PET-OMAD-S (machine-learned potential) predicts that trigonal LuNaTe₂ in P3m1, trigonal (P3m1 atomic arrangement with 38% mixed pairs) has a shear sound speed (polycrystalline) of 1.310 km/s and a Θ_D (elastic) of 141.2 K.
DFT (PBEsol) predicts that monoclinic Co₃Ir₃Mo₂ in Pm, monoclinic has a mean atomic volume of 12.8 A^3/atom.
TASK predicts that monoclinic Pt₂Si₄Zr₃ in C2/m, monoclinic (under biaxial strain of +1.5% in the (010) plane, other dimensions fixed) has a density of states N(E) averaged over approximately E_F ± 0.2 eV of 0.258 states/eV per atom.
DFT (r2SCAN) predicts that tetragonal MnPt₅Sb in P4/mmm, tetragonal has a second-order elastic constant C13 of 159.8 GPa, a second-order elastic constant C33 of 268.4 GPa, a second-order elastic constant C44 of 81.60 GPa, a largest atomic spin magnetic moment of 4.240 Bohr magnetons, an orbital moment m_orb of the most strongly magnetic element of 0.032 Bohr magnetons and a ν (Hill average) of 0.335.
rigid-ion Morse (force field) gives phenacite-type GeO₄Zn₂ (uniaxially strained by -3% along [0001]) a wavenumber of the lowest-lying optical phonon at the Brillouin zone centre (negative if imaginary) of 74.34 cm^-1.
DFT (PBEsol) gives hexagonal BaHgIn in P6₃/mmc, hexagonal a formation enthalpy of -0.52 eV atom⁻¹.
rMS-RPBEl predicts that tetragonal AgNb₂Pd₃ in P4mm, tetragonal (keeping the Hf₂Pd₃Ag lattice) has a density of states N(E) averaged over approximately E_F ± 0.2 eV of 0.690 states/eV per atom.
DFT (r2SCAN) gives monoclinic CuK₂LiO₄Pb in Cm, monoclinic a ⟨d_NN⟩ (Cu site, 4-fold coordination) of 2.039 angstrom.